Simulation summary

compound	system	method	remark	shortest bond from adsorbate O to surface Ti [angstrom]
OH on O-capped TiN(111), one full O layer on the next layer's N sites	molecularly adsorbed at 1.08 per nm²	vdW-DF2	an idealized termination; a bond of the surface opens	1.82